| Crystal | Functional | Remark | Thermodynamic energy threshold E_thr at 0 K [eV] |
|---|---|---|---|
| gas-phase DI process e⁻ + Ga(O₂CH)₂ → 2e⁻ + Ga(O₂CH)⁺ + O₂CH | B2GP-PLYP-D3(BJ)//ωB97X-D3(BJ) | not checked against measurements | 11.81 |
| gas-phase dissociative electron attachment e⁻ + SiF2(SMe) → SiF(SMe)⁻ + F | r2SCAN-D4//ωB97X-D3(BJ) | not checked against measurements | 4.15 |
| gas-phase dissociative electron attachment e⁻ + SiPh(OMe) → SiPh + OCH3⁻ | r2SCAN-D4//ωB97X-D3(BJ) | not checked against measurements | 3.03 |
| the gas-phase dissociative electron attachment e⁻ + RhOI2 → RhI2 + O⁻ | CCSD(T)//ωB97X-D3(BJ) | not checked against measurements; some of this molecule's thresholds have a large triples correction; a ground state's spin is unsure | 2.51 |